Calculated properties

Within PBE0-D3(BJ) on r²SCAN+rVV10 geometries, one CO molecule in hydrogenated amorphous silicon-carbon alloy (a-SiC:H) with 42 at.% H (model composition Si₄₀C₄₄H₆₀) (at one cell's bottleneck, in a ring of 9 Si and 9 C atoms, centred 1.61 Å from the nearest atom of the undisturbed glass, closest contact C to H 1.85 Å) (remark: not checked against measurements; the glass is a bond-switching model; for the intact gas, which may also react with the glass) is found to have an ETS − E_gas for permeation (TS: highest point of the easiest path through the glass, gas: free-gas reference state) of 1.65 eV and a diffusion barrier (highest point on the lowest-barrier path through the glass, relative to the lowest-energy site) of 2.02 eV. Within DFT (r2SCAN), a defect pair of the Sc vacancy and N on the O site in bixbyite Sc₂O₃ (C1-symmetric defect with net charge +1) is found to have a ⟨d(N–O)⟩ over 2 O neighbors of the defect N of 1.371 Å and a total spin moment m_spin of 1 μ_B. the formation of CHOH* and O* from HCOOH* on the Mo(321) slab with Cp preadsorbed at a surface density of 2.4 nm⁻² (surface cell area 1.67 nm²) was studied in optB88-vdW//rev-vdW-DF2 (remark: the same calculation in rev-vdW-DF2 missed its lab check on clean surfaces' barriers; the layer has a lower arrangement that the search missed; any barrier to entering the layer is left out), where its ETS − E(gas-phase reactant) equals -1.53 eV. Randomly placed W atoms on Hf sites in HfN in Fm-3m (12.0 per 100 lattice sites, or 24% of the Hf sites) was studied in r²SCAN on PBEsol geometries, where its g(EF), electronic density of states per atom at the Fermi level equals 0.24 states/(eV atom). Within r²SCAN+rVV10//rev-vdW-DF2, CHCHNH(a) → CHCHN(a) + H(a) on the Al-terminated (101̄1) face of Ni₂Al₃ (remark: the same calculation in rev-vdW-DF2 missed its lab check) is found to have a transition-state energy relative to the adsorbed reactant of 1.76 eV. Within DD-PBE0 on HSE06 geometries, a defect pair of Zn on the Al site and Ge on the Al site in AlN (charge -1, spin 1/2, about C1 symmetry, nucleus: N with 3 Al at 1.87 to 1.89 Å and 1 Ge at 1.99 Å, 1.99 Å from the atom with the most spin) (remark: this charge is never the stable one) is found to have an a_iso(¹⁴N) of 76.7 MHz, a nitrogen-14 anisotropic hyperfine parameter (A∥ − a)/2 of 6.54 MHz, a quadrupolar coupling constant CQ for nitrogen-14 of 1.40 MHz and a Voronoi spin population of the atom of 0.149 electrons. A defect pair of Si on the La site and N on the O site in hexagonal La₂O₃ in P3̄m1 (charge 0, on the O site with 4 La at 2.37 to 2.45 Å, atom: Si with 3 O at 1.68 to 1.71 Å, 1 N at 1.71 Å and 1 La at 3.19 Å, part of the defect) was studied in HSE06 ΔSCF on r²SCAN geometries (remark: such values missed their lab check; the frozen core may make Si's shifts 10 to 20% too large), where its Si 2p BE shift referenced to the silicon-on-lanthanum defect with charge +1 equals -0.76 eV. Within HSE06-D3(BJ)//r²SCAN+rVV10, the reaction O-H* + ZnEt2 → O-ZnEt* + C2H6 (first ligand exchange) on 4H-SiC(0001), with one OH on each top Si atom (0.98 nm² cell) (remark: r2SCAN+rVV10 missed its lab check on barriers; on the hexagonally stacked one of this polytype's two terraces) is found to have an energy barrier relative to the adsorbed reactants of 0.57 eV, a transition state energy ETS referenced to the non-interacting reactants of 0.03 eV, a reverse activation energy relative to the adsorbed products of 2.07 eV and an overall activation energy (maximum energy increase from any state to any later state, including desorption) of 0.57 eV. Na on the Ru site in cubic RuSi in Pm3̄m (Δμi ≤ 0 and vacancy E_f ≥ 0 as the only bounds on the rich limits, no limits from other compounds) was studied in PBEsol on r²SCAN geometries (remark: not checked against measurements), where its dissolution energy of Na from bulk Na (Ru-rich) equals 3.64 eV and its dissolution energy of Na from bulk Na (Si-rich) equals 2.72 eV. Within TASK, In_Si point defect close to the interface of amorphous SiO₂ on amorphous InGaZnO₄ (a-SiO₂ side, 0.9 Å from interface 2, site with 4 O nearest neighbors) (remark: one site in one model; includes a wider rearrangement of the stack; involves a charge at which the stack's own anions bond to each other; not converged with the cell's size; the same calculation in HSE06 missed its lab check) is found to have an effective correlation energy U_eff at charge state 0 of 1.18 eV. Within LC-ωPBE-D3(BJ)/SMD//B3LYP-D4, acid hydrolysis of the Si–O bond in the SiO₂ cluster model Si(OSiH₃)F₂-OSiH₃ by aqueous H₃O⁺ (etchant 1 mol dm⁻³, 1 additional explicit solvent water, associative mechanism) (remark: this method missed its lab check; with so few waters the separated reactants lie too high, so the etchant seems too reactive) is found to have a ΔG(INT4) vs. separated reactants (adduct, 25 °C) of 88.0 kJ/mol, a free energy of intermediate 5 (adduct) at 25 °C with respect to the separated reactants of 87.1 kJ/mol, a ΔG(isolated reactants → Si–O cleavage TS4) at 25 °C of 90.4 kJ/mol and a G(product complex) − G(separated reactants) at 25 °C of 61.6 kJ/mol. the intermediate in the aqueous oxidation of the Si-Si bond of SiH-Si at a corner of a ten-atom cage cut from silicon and capped with H, as on a (111) face (a cluster model of silicon) by ClO⁻ (3 further explicit waters, etchant at 1 mol/L, multistep oxidation; at this point: with the bond whole) was studied in B3LYP-D4/C-PCM, where its Si–Si(leaving group) distance equals 2.369 Å. The reaction O-H* + ZrCp(NMe2)3 → O-Zr(C5H5)(NMe2)2* + HNMe2 (first ligand exchange) on hydroxylated m-ZrO₂ ((1̄11)) with surface densities of 2.3 terminal OH, 2.3 bridging OH and 2.3 H₂O per nm² (1.33 nm² surface cell) was studied in RPBE//r²SCAN+rVV10 (remark: r2SCAN+rVV10 missed its lab check on barriers; a lower path may exist), where its activation barrier relative to the adsorbed state equals 0.14 eV, its relative energy of the transition state (zero = separated reactants) equals 0.71 eV and its reverse activation energy from the adsorbed products equals -0.30 eV. The reaction O-H* + SiCl4 → O-SiCl3* + HCl (first ligand exchange) on hydroxylated wurtzite ZnO(0001) bearing 5.6 bridging OH groups per nm² (1.08 nm² supercell) was studied in HSE06-D3(BJ)//r²SCAN+rVV10 (remark: other bonds change too; the polar slab has an unscreened field), where its calculated electronic gap of the thin slab model with its surface states following the reaction and release of any volatile product equals 2.90 eV, its highest occupied level of the slab relative to the vacuum level after the reaction and removal of any gaseous product equals -6.02 eV and its lowest unoccupied energy level of the product slab with respect to vacuum, without any gaseous by-product equals -3.12 eV. Within DD-PBE0 on HSE06 geometries, a defect pair of Cu at an interstitial site and Ca on the Hf site in monoclinic HfO₂ in P2₁/c (charge +2, spin 1/2, about C1 symmetry, nucleus: O with 2 Hf at 2.07 to 2.10 Å, 1 O at 2.30 Å and 1 Ca at 2.37 Å, with the most spin) is found to have an isotropic part of the ¹⁷O hyperfine tensor of -55.5 MHz, an electron–nuclear dipolar coupling constant T for ¹⁷O (A∥ = A_iso + 2T) of -84.0 MHz, an eQV_zz/h at the ¹⁷O nucleus of -9.25 MHz and a Voronoi spin population of the atom of 0.533 electrons. Co on the Zn site in cubic ZnS was studied in DFT (r2SCAN), where its Q_Bader(Co), q = 0 equals 0.97 e and its Q_Bader(Co), q = -1 equals 0.65 e. The reaction Al(N2H4)* + 3 F* → AlF3(N2H4)(g) at the added Al atom (originally bonded to 5 F) on (011̄2) face of α-AlF₃ after addition of one AlF₃ formula unit (1.92 nm² surface cell) was studied in HSE06-D3(BJ)//r²SCAN+rVV10 (remark: not checked against measurements; a state may be metastable), where its E_des of the etch product equals 3.40 eV. The removal of one surface atom as InBr3(g) on HBr-treated bixbyite In₂O₃(111) (bare before treatment, 5.1 HBr/nm² adsorbed) (1.78 nm² surface cell) was studied in RPBE//r²SCAN+rVV10 (remark: not checked against measurements; a rebuilt layer, which a real surface needn't reach; an upper bound), where its E_removal (easiest site found, any ligands from the surface) equals 0.77 eV. Within PBEsol on rescaled r²SCAN geometries, the F-O pair (F off-centre on a vacant Co site and interstitial O) in Co in Fm-3m (108-site supercell) (remark: not checked against measurements; may include binding to the vacancy beside F; the interaction reaches far, so further shells and periodic images may matter) is found to have a binding energy (most stable structure identified, positive for attraction and negative for repulsion) of 1.159 eV. Within rev-vdW-DF2, an ordered monolayer of the amine C8H19N (R-NH2 → RNH2*, R = octyl) on clean MgO(100) surface (surface density 3.79 molecules per nm², 1 in each cell) (remark: not checked against measurements) is found to have an energy of reaction per attached molecule starting from the unfunctionalised substrate and the gas (negative if downhill) of -1.19 eV and an areal reaction energy ΔE/A (uncoated surface and gas as reference, ΔE < 0 favorable) of -4.5 eV/nm². An N atom (in a molecule with no bond to the surface; bonded to 3 C; accepting an H bond from O; one of 2 alike) of intact adsorbed tetramethylethylenediamine on OH-terminated α-cristobalite SiO₂(101) bearing 4.9 single Si–OH groups per square nanometer (surface concentration Γ = 0.61 nm⁻²) was studied in PBEsol ΔSCF on r²SCAN+rVV10 geometries (remark: its lab check passed, but had no case like this), where its N 1s core-level binding energy (CLBE, from the surface's pre-adsorption vacuum level, aligned to one measured peak) equals 405.96 eV. Within transition-state theory on r²SCAN+rVV10, one H2O molecule in Na₂Si₂O₅ in non-crystalline form (at one cell's bottleneck, in a ring of 1 Na, 6 Si and 7 O atoms, centred 1.18 Å from the nearest atom of the undisturbed glass, closest contact H to O 1.43 Å) (remark: not checked against measurements; a learned potential made the glass; bonds of the glass change; may hold only below about 10^-8 Pa; for the intact gas, which may also react with the glass; one of the path's saddles is unconfirmed, so the barrier may be too low; a lower path may be missing; uncertain by an order of magnitude or more; a real film may be far more permeable) is found to have a log₁₀[P/(mol m⁻¹ s⁻¹ Pa⁻¹)] (that cell, dilute gas, 25 °C) of -19.3. A defect pair of Y on the Al site and C on the Al site in α-Al₂O₃ (charge 0, spin 1/2, about C1 symmetry, nucleus: Al with 6 O at 1.78 to 2.18 Å, 3.16 Å from the atom with the most spin, mean of 2 alike) was studied in r²SCAN on HSE06 geometries (remark: the sign means little, as η is near 1), where its quadrupole coupling constant CQ(²⁷Al) equals -8.10 MHz. Within harmonic transition-state theory on RPBE//rev-vdW-DF2, HCOOH(ads) → CHOH(ads) + O(ads) on Ru(0001) at an O precoverage of 5.9 nm⁻² (surface cell area 1.02 nm²) (remark: the barrier may be too high, as the path starts above the reactants' lowest state; any barrier to entering the layer is left out) is found to have a log10 of the probability of reaction per impinging gas molecule at 300 °C, provided the layer does not block it of -15.8.